Computed values

According to r²SCAN, an O vacancy (charge +1; the missing O was bonded to 2 Ga and 1 Zn; nearest metals Ga at 2.3 Å, Zn at 2.7 Å, Ga at 3.2 Å, Ga at 3.3 Å and Zn at 3.5 Å) in InGaZnO4 in the amorphous state (remark: not checked against measurements; a learned potential made the glass; this form is never the stable one in HSE06) has a standard deviation of the whole ESR pattern from In, Ga and H hyperfine splittings of 51.9 mT, a standard deviation of the whole ESR pattern from In, Ga and H hyperfine splittings (without the nucleus that adds most) of 4.2 mT and a participation ratio of the spin (as a share of a cell of about 170 atoms) of 0.048.
According to r²SCAN+rVV10, the reaction OH* + AcOH → OAc* + H2O (AcOH = acetic acid) on beta-Si3N4 (0001) with 6.0 OH and 6.0 NH groups per nm² (surface cell area 1.50 nm²) (remark: the slab has a lower form) has a H-O distance at the transition state (a bond that the reaction forms) of 1.20 Å, a Si-O distance at the transition state (a bond that the reaction forms) of 2.04 Å, a O-H distance at the transition state (a bond that the reaction breaks) of 1.21 Å, a Si-O distance at the transition state (a bond that the reaction breaks) of 1.82 Å, a lower bound on the transition state's imaginary frequency of 431 cm-1 and a zero-point correction to the transition-state energy (relative to the separated reactants) of -0.06 eV.
According to LDA, a rutile TiO2 supercell (16 formula units) containing 2 interstitial H plus 1 Be substituting for Ti (minimum-energy configuration among those examined, no residual stress, sp. gr. P1, rutile parent-cell axes (a ≤ b)) (remark: not checked against measurements; the rutile cell is partly reconstructed; the rutile cell can't hold a distortion that may lower it; undoped rutile TiO2 comes out much too soft; includes local shifts around the defects) has a mean polar displacement of Ti along a of 0.005 Å, a mean polar displacement of Ti along b of 0.021 Å and a mean polar displacement of Ti along c of 0.037 Å.
According to r²SCAN, an O atom (bonded to 1 In, 2 Ga and 1 Zn; 3.54 Å from the defect) at an O vacancy holding two H (charge 0; as two H on metals; the missing O was bonded to 1 Ga and 3 Zn; nearest metals Ga at 1.8 Å, Zn at 2.0 Å, Zn at 2.2 Å, Zn at 2.2 Å and Ga at 3.0 Å) in amorphous phase of In-Ga-Zn-O with 1:3:2 cation stoichiometry (remark: not checked against measurements; a learned potential made the glass; with the core hole its sign may differ) has an initial-state O 1s binding-energy shift (relative to its element's mean in the defect-free film) of 0.26 eV and an initial-state O 1s binding-energy shift (relative to the same atom without the defect) of 0.25 eV.
At the RPBE//rev-vdW-DF2 level, the reaction Ru(C2H5)Cp(CO)2* → Ru(C2H5)Cp(CO)* + CO* on Ru(10-11) (remark: the saddle is mainly another motion than the bond's breaking) shows an activation barrier from the adsorbed reactant of 0.13 eV and an energy of the transition state relative to the gas-phase reactant of -0.55 eV.
At the ωB97M-V//r²SCAN+rVV10 level, the ligand transfer F* + HBr → Br* + HF, which hands Br to a top Zn atom (originally bonded to 4 F and 1 O) on fluorinated wz-ZnO(10-10), 11.9 F nm⁻² (1.34 nm² supercell) (remark: r2SCAN+rVV10 missed its lab check on barriers; a higher saddle may lie on the way; the saddle covers only a later part of the step; the saddle covers only part of the step; the surface is metastable, as it has a lower form) shows a reverse barrier (from the adsorbed products) of 0.65 eV.
According to r²SCAN, interstitial-type O defect in an electrode/dielectric/electrode stack of W(110) and amorphous HfO2 (1.2 Å from the outermost electrode layer at interface 1, areal density 8.8×10¹³ cm⁻²) (remark: one site in one model; includes a wider rearrangement of the stack; not checked against measurements) has a formation energy at the electrode's Fermi level (against O2 molecules) of -4.51 eV.
At the r²SCAN level, an Sc atom dissolved interstitially in amorphous Al2O3 (charge state +1, averaged over the lowest-energy site in each cell) (remark: a learned potential made the glass; charge or spin leaves the guest in some cells) shows a Bader charge of Sc of 2.06 e and a net spin moment of 0 μB.
At the PBE0-D3(BJ) level, the gas-phase reaction InCl(OiPr)2 → InCl(OiPr) + OiPr shows a In-O distance to the leaving ligand in the reactant of 1.976 Å, a total Wiberg-Mayer bond order to the leaving ligand of 0.78, a relaxed force constant of the bond that breaks of 287 N/m, a Bader charge on the leaving ligand in the reactant of -0.59 e and an electronic dissociation energy to unrelaxed fragments of 293 kJ/mol.
According to ωB97M(2) with measured sublimation enthalpies and rev-vdW-DF2's formation energy of the solid, the reaction MoH2Cp2(g) + 2 SiH4(g) → MoSi2(s) + 2 CpH(g) + 4 H2(g) (remark: the same calculation in ωB97M-V missed its lab check) has a reaction enthalpy at 298 K of -1.51 eV.
According to r²SCAN+rVV10, nitrogen-doped TiO2 anatase with interstitial hydrogen (1 N in place of O and 1 H_int in 16 formula units) (most stable of the arrangements considered, mechanically free, symmetry Pm) (remark: not checked against measurements) has a share of O in the valence band edge of 0.48, a share of N in the valence band edge of 0.39, a share of Ti in the valence band edge of 0.12 and a share of Ti in the conduction band edge of 0.97.
According to optB86b-vdW on r²SCAN geometries, dissolved Ti in WSi2 [I4/mmm] (rich limits set by the pure elements or spontaneous vacancies, ignoring other compounds) (remark: the same calculation in r2SCAN missed its lab check; may not be converged with the cell's size; this route is in doubt) has an equilibrium activation energy of diffusion by W vacancies, from its most stable site (W-rich) of 9.33 eV and an equilibrium activation energy of diffusion by W vacancies, from its most stable site (Si-rich) of 8.40 eV.
At the r²SCAN+rVV10 level, calcium- and hafnium-codoped wurtzite GaN, with 8.33% and 8.33% of cation sites occupied, respectively ((0001) growth plane, +2% biaxial strain, disorder represented by a single quasi-random Ga40Ca4Hf4N48 supercell) shows a mean Bader charge of Ga of 1.64 e, a mean Bader charge of Ca of 1.47 e, a mean Bader charge of Hf of 2.36 e and a mean Bader charge of N of -1.69 e.
At the r²SCAN level, iridium [No. 225] (under (111)[11-2] shear, all other stress components relaxed) (remark: past the first instability in r2SCAN) shows a distance between the Ir-Ir neighbours that the load stretches most (at 12.2% shear strain) of 2.896 Å, a distance between the Ir-Ir neighbours that the load stretches most (at 14% shear strain) of 2.927 Å, a distance between the Ir-Ir neighbours that the load stretches most (at 15% shear strain) of 2.946 Å and a distance between the Ir-Ir neighbours that the load stretches most (at 17.5% shear strain) of 2.993 Å.
At the GGA-PBEsol level, decohesion at a (110) layer of tin atoms substituting for iron in elemental iron [No. 229] (Sn coverage 4.55 atoms nm⁻² or 1 per 4 primitive 1×1 cells, no net cell charge, cleavage through a 1.97 Å interlayer gap) (remark: not checked against measurements) shows a relaxed work of separation (both faces together) of 4.04 J/m².
At the RPBE on rescaled r²SCAN geometries level, an unsupported (111) film with a thickness of 0.78 nm, made of ruthenium monoaluminide [No. 221] (9 atomic layers, Al-terminated on both sides, ordered Cl adlayer of 6.5 atoms/nm² on the top surface, T = 300 K, transport along [1-21]) (remark: not checked against measurements) shows a ballistic conductance per width of 5.08 G₀/nm, a ballistic conductance per cross-sectional area of 0.502 ×10¹⁵ S/m², a ratio to the bulk's ballistic conductance per area of 0.377, a ratio to the bulk's conductivity (at the same constant relaxation time) of 0.211 and a ratio to the clean film's ballistic conductance (along the same crystal direction) of 0.973.
At the HSE06 on r²SCAN geometries level, an O atom (bonded to 2 In and 1 Zn; 3.36 Å from the defect) at interstitial H (charge -1; as a hydroxyl; nearest metals Ga at 2.3 Å, Zn at 2.4 Å, Zn at 2.5 Å, Ga at 2.6 Å and In at 2.8 Å) in amorphous phase of In-Ga-Zn-O with 1:1:2 cation stoichiometry (remark: such values missed their lab check; a learned potential made the glass; metals trap two of the electrons, and in HSE06 such forms are almost never as stable as charge +1; includes a lasting rearrangement of the glass) shows a quadrupole coupling C_Q of ¹⁷O of 4.27 MHz.
At the LAK on r²SCAN geometries level, an In atom (bonded to 6 O at 2.08 to 2.37 Å) in amorphous phase of In-Ga-Zn-O with 2:1:2 cation stoichiometry (quenched, defect-free, sample ID 3) (remark: such values missed their lab check, which had only other elements; a learned potential made the glass; the sign means little, as η is near 1) shows a quadrupole coupling C_Q of ¹¹⁵In of 287 MHz.
At the r²SCAN+rVV10 level, a 3-atom Mo cluster on bare ZrN(100) (lowest flat-lying form) shows a shortest Mo-Mo distance within the cluster of 2.37 Å, a shortest distance to a surface N atom of 2.04 Å, a net Bader charge on the cluster of -0.51 e, a net Hirshfeld spin moment on the cluster of 1.1 μB and an adhesion energy against the free cluster frozen in this shape (positive if bound) of 7.15 eV.
At the HSE06-D3(BJ)//r²SCAN+rVV10 level, the reaction Zr* + F* + Al(CH3)3(g) → Zr(CH3)* + AlF(CH3)2(g) at a top Zr atom (originally bonded to 6 F) on beta-ZrF4 (100) (1.54 nm² supercell) (remark: not checked against measurements) shows a reaction energy of the ligand's uptake of 0.22 eV.
According to RPBE, B at the Σ3 (110) twist grain boundary in bcc Mo (one solute atom per 0.84 nm²) (remark: the same calculation in r2SCAN missed its lab check) has a segregation energy from an interstitial site in bulk Mo (negative if bound) (most stable site) of -1.17 eV.
At the transition-state theory on RPBE//r²SCAN+rVV10 level, the etch step (*O)SiF3 + H(g) → *O• + SiHF3(g) (H• breaking the last Si-O back bond, from the Si side; once the site has reacted with 2 HF) on α-cristobalite SiO2(101) with 4.9 F per nm² (1.63 nm² cell) (remark: r2SCAN+rVV10 missed its lab check on barriers; semilocal DFT tends to lower or remove radicals' barriers) shows a log10 of the rate of crossing the barrier in s⁻¹ (from the gas at 1 Torr, per free site, 25 °C) of -26.7, a log10 of the rate of crossing the barrier in s⁻¹ (from the gas at 1 Torr, per free site, 250 °C) of -13.1 and a log10 of the rate of crossing the barrier in s⁻¹ (from the gas at 1 Torr, per free site, 600 °C) of -6.0.
At the r²SCAN+rVV10 level, B-substituted wurtzite AlN (8.33% cation-site substitution) ((0001) film, -3% biaxial strain, Al44B4N48 SQS cell, homogeneous polarization switching via the h-BN-like structure) shows a spontaneous polarization (half the charge switched along c) of 153.3 μC/cm², a mean travel of the anions relative to the cations of 1.255 Å and an effective charge of an anion over its travel of -2.90 e.
At the ωB97X-D3(BJ) level, gaseous TaFCl3 (name: trichlorofluorotantalum) shows a Hirshfeld charge on the Ta atom of 0.64 e, a Hirshfeld charge on the F atom of -0.21 e, a Hirshfeld charge on each Cl atom of -0.14 e, a Hirshfeld spin population on the Ta atom of 0.80, a Hirshfeld spin population on the F atom of 0.03 and a Hirshfeld spin population on each Cl atom of 0.06.
At the GGA-PBEsol level, Al-doped, O-deficient anatase TiO2 (2 Al_Ti + 1 V_O in 8 f.u.) (lowest arrangement found, (001) film at -2% biaxial strain, space group P-1, the ideal anatase cell's axes a ≤ b) (remark: the same calculation in r2SCAN+rVV10 missed its lab check; the anatase cell is partly reconstructed; functionals give different forms of the anatase cell; its symmetry isn't settled; r2SCAN+rVV10 missed a lab check of how strain shifts anatase's soft mode) shows a soft-mode frequency along a of 13 cm-1, a soft-mode frequency along b of 86 cm-1, a soft-mode frequency along c of 86 cm-1, a soft-mode share of the ionic permittivity along a of 0.11, a soft-mode share of the ionic permittivity along b of 0.12 and a soft-mode share of the ionic permittivity along c of 0.10.
According to r²SCAN+rVV10, the reaction [C2H3O2]* + WCl5 → Cl* + [C2H3O2]WCl4* at a full inhibitor layer of acetic acid (bound by AcOH → C2H3O2* + ½ H2; 5.6 per nm²) on clean TiN (100) facet (surface cell area 1.78 nm²) (remark: not checked against measurements; an unconfirmed saddle) has a transition-state energy (relative to the separated reactants) of -0.70 eV.
At the rev-vdW-DF2 level, an adlayer of NiCp on Al/Ni-terminated NiAl(110) (supercell area of 1.64 nm²) shows a work function (2.4 per nm²) of 4.28 eV, a mean Bader charge per adsorbate (2.4 per nm²) of -0.63 e, a work function (3.0 per nm²) of 4.28 eV, a mean Bader charge per adsorbate (3.0 per nm²) of -0.59 e, a work function (3.7 per nm²) of 4.22 eV and a mean Bader charge per adsorbate (3.7 per nm²) of -0.60 e.
At the r²SCAN level, cleavage through a sheet of In on Si sites in the (100) plane of Si [Fd-3m] (1.69 In per nm² or 1 per 4 primitive cells of the plane, neutral cell, cut between atomic planes 1.36 Å apart, with In on the relaxed surface after cleaving) (remark: may be a surface state) shows a depth of the highest filled level below the vacuum level (of the face with In) of 4.74 eV.
According to r²SCAN+rVV10, tetragonal (P42/nmc) ZrO2 (clamped to the polar phase's (011) plane at +1% biaxial strain, in its own lowest orientation) has a volume per cation site of 34.34 Å³ and a mean in-plane stress (positive if tensile) of 4.3 GPa.
At the HSE06-D3//r²SCAN+rVV10 level, CH3 adsorbed on OH-terminated amorphous HfO2 (6.7 OH nm⁻²) (undissociated, 0.84 molecules/nm²) (remark: not checked against measurements; one small patch, and a learned potential made the glass) shows an adsorption energy (negative if bound) of -0.24 eV.
At the GGA-PBEsol level, non-polar orthorhombic (Pbcn) HfO2 with N on 6.25% of the anion sites and compensating vacancies on 3.12% of the O sites (Hf32O58N4 periodic cell, no epitaxial constraint, relaxed lattice) (remark: not checked against measurements) shows a shortest edge of the pseudocubic cell of 4.972 Å, a middle edge of the pseudocubic cell of 5.189 Å and a longest edge of the pseudocubic cell of 5.613 Å.
At the HSE06 ΔSCF on r²SCAN geometries level, an O atom (neighbours Ga at 1.82 Å (which has 4 O), In at 2.13 Å (5 O), In at 2.15 Å (6 O)) in amorphous indium-gallium oxide (1:2 In:Ga) (quenched, defect-free, sample ID 2) (remark: not checked against measurements; a learned potential made the glass) shows a core-level O 1s binding-energy shift (relative to its element's mean in the defect-free film) of -0.17 eV.